We ran r2SCAN with a full core hole on an O atom (neighbours Ga at 1.84 Å (which has 4 O), In at 2.08 Å (5 O), In at 2.13 Å (5 O)) in amorphous InGaZnO4 of low density (4.75 g/cm³) (defect-free, quenched sample 4, 1 eV broadening, energy scale calibrated to ZnO's measured peak) (remark: such values missed their lab check; a learned potential made the glass) and found that its E<sub>onset</sub> (O K-edge, σ = 0.25 Mb) is 531.35 eV, its O K-edge XAS centroid (528–548 eV) is 538.61 eV, its 1st peak energy in O K-XANES (of 3 peaks) is 534.1 eV, its O K-edge XAS peak position (peak 2 of 3) is 537.3 eV and its E<sub>peak</sub> (O K-edge absorption, peak 3 of 3) is 546.0 eV. When Al-terminated NiAl(100) with additional Al adatoms on top (1.0 nm² cell) is calculated with rev-vdW-DF2, the Φ at 16.1 adsorbates per nm² is 4.20 eV and the Bader net charge per adsorbed species (mean) at 16.1/nm² is 0.01 e. We ran rev-vdW-DF2 on tricarbonyl(2,3-dimethylbutadiene)ruthenium adsorbed on TiN(111), with a full layer of O in the places of the next N (coverage 1.08 per nm², intact) (remark: not checked against measurements; an idealized termination) and found that its binding energy to the surface (negative if bound) is -0.54 eV. We ran CCSD(T) with measured sublimation enthalpies on the reaction Ru(tmm)(CO)3(g) + 7 N2O(g) → Ru(s) + 3 CO2(g) + 4 CO(g) + 3 H2(g) + 7 N2(g) (tmm: trimethylenemethane) and found that its enthalpy change of the reaction at 298 K is -18.98 eV. We ran r2SCAN+rVV10 on the reaction [C2F3O2]* + Ru(tmm)(CO)3 → [C2F3O2]Ru(tmm)(CO)2* + CO (Ru(tmm)(CO)3 = tricarbonyl(trimethylenemethane)ruthenium) at a full inhibitor layer of CF3COOH (bound by CF3COOH + OH* → C2O2F3* + H2O; 3.4 per nm²) on amorphous SiO<sub>2</sub> with 4.1 OH per 100 Å² of surface (1.45 nm² cell) (remark: an unconfirmed saddle; one patch of a glass that a learned potential made; the slab has a lower form) and found that its reacting Ru···O separation at the transition state is 2.61 Å and its reacting Ru···C separation at the transition state is 2.83 Å. We ran r2SCAN+rVV10 on OH-covered m-HfO<sub>2</sub>(001) with 7.6 nm⁻² bridge-bonded OH, after one-for-one Cl-for-OH exchange of 7.6 OH nm⁻² (1.05 nm² cell) and found that its highest occupied state of the slab's upper half relative to the vacuum level is -7.73 eV and its conduction band edge of the slab's upper half on the absolute (vacuum) scale is -3.38 eV. When O-site N next to O-site F in HfZrO<sub>4</sub> (Pc) (polar orthorhombic phase, Hf and Zr in alternate (001) planes, charge +2, at a 3-fold site of O, C1 symmetry, local vibrational mode: the only one) is calculated with DFT-r2SCAN (remark: its lab check passed, but had no case like this; the structure may be metastable in r2SCAN; may lie within the host's longitudinal optical band), the ω<sub>harm</sub> is 798 cm-1. When the aqueous reaction Si(NH<sub>2</sub>)<sub>2</sub>NH(SiH<sub>2</sub>NH)<sub>2</sub> (ring cluster model of silicon nitride) + HF with Si–N cleavage at Si(NH<sub>2</sub>)<sub>2</sub>-NH (3 further explicit waters, etchant at 1 mol/L, associative path) is calculated with LC-ωPBE-D3(BJ)/SMD//B3LYP-D4 (remark: this method missed its lab check; in ωB97M-V/SMD it lies below a neighboring minimum, so is no barrier from that side), the Gibbs free energy change from the isolated reactants to the second transition state (hydrogen transfer) at 25 °C is 1.0 kJ/mol and the free energy of the Si–N bond-breaking transition state TS4 relative to the isolated reactants at 25 °C is -5.1 kJ/mol. We ran rev-vdW-DF2 on CHC adsorbed on Si-terminated MnP-type RhSi(011) (axes b < a < c) and found that its Bader net charge Q<sub>ads</sub> is -1.68 e, its adsorption-induced work function change at a coverage of one adsorbate per 1.58 nm² is -0.09 eV and its top harmonic vibrational frequency of the adsorbed species is 3058 cm-1. We ran DD-RSH-CAM on F at an interstitial site in B-Ta<sub>2</sub>O<sub>5</sub> and found that its shortest F–Ta bond length, q = -1 is 2.03 Å. We ran transition-state theory on rev-vdW-DF2//r2SCAN+rVV10 on tricarbonyl(cycloheptatriene)molybdenum adsorbed on a full inhibitor layer of 3-hexyne (bound by hexyne → C6H9* + ½ H2; 3.3 per nm²), less one molecule per cell, on bare Mo(110) (1.54 nm² cell, gas at 10 Pa) (remark: not checked against measurements; with estimated vibrations) and found that its log10(θ) at adsorption-desorption equilibrium for the intact molecule, 250 °C, reactions ignored is -11.5. We ran RPBE on r2SCAN geometries on titanium on the copper sublattice at the γ<sub>us</sub> configuration for (111) slip by 1/6[11-2] in Cu (Fm-3m) (remark: not checked against measurements) and found that its segregation energy at the site closest to the fault plane (negative = bound) is -0.024 eV.